At the TM level, Li2SiTe3 in Imm2 shows a formation energy from the elements of -0.5 eV per atom. According to BEEF-vdW, Sc3Hf2ZrIr6 in Cmmm has a formation energy from the elements of -1.0 eV per atom. At the OFR2 level, MgCu2Zn3Si2 in P3m1 (remark: doubtful: it includes the strain energy of another functional's geometry) shows a formation energy from the elements of 0.1 eV per atom. According to DFT-LDA, Cs2PbSi in Cmcm (remark: doubtful: it includes the strain energy of another functional's geometry) has a formation energy from the elements of 0.1 eV per atom. According to SCAN+rVV10, CsScSSe in R3m has a formation energy from the elements of -1.9 eV per atom. At the DFT-LDA level, Ge2Sb4SeTe7 in Pm (remark: doubtful: it includes the strain energy of another functional's geometry) shows a formation energy from the elements of -0.1 eV per atom. At the HSE level, ordered Hg0.75Zn0.25S in Amm2 (chemically ordered, Ima2) shows a formation energy from the elements of -0.4 eV per atom. At the HSE level, Ag6SbNbS8 in P-4m2 shows a formation energy from the elements of -0.3 eV per atom. According to r²SCAN, SrAu2Ga2 in P4/nmm has a formation energy from the elements of -0.7 eV per atom. According to TM, Au7Ag2In2 in C2/m (remark: doubtful: it includes the strain energy of another functional's geometry) has a formation energy from the elements of 0.0 eV per atom. According to mBEEF, Mo4IrRhCu2 in P4/mmm has a formation energy from the elements of 0.1 eV per atom. At the GGA-PBEsol level, Ta3Si5C8 in P3m1 shows a formation energy from the elements of 0.0 eV per atom. At the HSE level, Co4Al3Si in R3 shows a formation energy from the elements of -0.3 eV per atom. According to HSE, Ca2PdAu3Ga2 in P3m1 has a formation energy from the elements of -0.7 eV per atom. According to DFT-LDA, Ta2MoWS8 in Pmm2 (remark: doubtful: it includes the strain energy of another functional's geometry) has a formation energy from the elements of -1.1 eV per atom. At the MACE-MPA-0 (machine-learned potential) level, SrMgSi in Pnma shows a formation energy from the elements of -0.4 eV per atom. According to r2SCAN+rVV10, YPt7 in Fm-3m (remark: doubtful: it includes the strain energy of another functional's geometry) has a formation energy from the elements of -0.5 eV per atom. At the r2SCAN+D3(BJ) level, Ti3NbSe8 in P-6m2 shows a formation energy from the elements of -1.1 eV per atom. According to mBEEF, Cd4SSe2Te in P-4m2 (remark: doubtful: it includes the strain energy of another functional's geometry) has a formation energy from the elements of -0.7 eV per atom. According to GGA-PBEsol, V3GaC2 in P6_3/mmc has a formation energy from the elements of -0.6 eV per atom. At the MACE-MPA-0 (machine-learned potential) level, CuFeBr2I2 in P1 shows a formation energy from the elements of -0.5 eV per atom. At the DFT-LDA level, WPdSi in Pnma (remark: doubtful: it includes the strain energy of another functional's geometry) shows a formation energy from the elements of -0.3 eV per atom. At the HSE level, CaSnCl6 in R-3 shows a formation energy from the elements of -1.5 eV per atom. At the GGA-PBEsol level, TiIr2Al in Fm-3m shows a formation energy from the elements of -0.9 eV per atom. At the PET-MAD-S 1.6+D3(BJ) (machine-learned potential) level, Hg3SeTe2 in Cm (chemically ordered, Cm) shows a formation energy from the elements of -0.2 eV per atom. According to DFT-LDA, Hf2SnV2Te10 in P-3m1 (remark: doubtful: it includes the strain energy of another functional's geometry) has a formation energy from the elements of -0.4 eV per atom. At the PET-OMat-S (machine-learned potential) level, B6PAs3Sb2 in P3m1 shows a formation energy from the elements of 0.1 eV per atom. According to HSE, Pb6SnO8 in Fm-3m has a formation energy from the elements of -1.0 eV per atom. According to MACE-MPA-0+D3(BJ) (machine-learned potential), AgGa4AlSe8 in P-42m has a formation energy from the elements of -0.6 eV per atom. According to GGA-PBEsol, LaZn2GaAl in Imm2 has a formation energy from the elements of -0.5 eV per atom. At the PBEsol+D3(BJ) level, Mg3Cu4Ga in I4/mmm (remark: doubtful: it includes the strain energy of another functional's geometry) shows a formation energy from the elements of -0.1 eV per atom. At the r2SCAN+rVV10 level, Pt3Ag5 in Cmmm (remark: doubtful: it includes the strain energy of another functional's geometry) shows a formation energy from the elements of 0.0 eV per atom.